Simulation summary

Compound  Case  Method  Remark  ²⁷Al Fermi contact coupling A_iso [MHz]  Axial part b of the aluminum-27 hyperfine interaction (A∥ = A_iso + 2b) [MHz]
alpha-Al2O3  fluorine-zirconium pair (FO–ZrAl), charge -1, spin 1/2, about C1 symmetry, nucleus: Al with 5 O at 1.81 to 2.06 Å, 2.67 Å from the atom with the most spin  PBEsol on HSE06 geometries  the isotropic part lacks core polarization  142  9.61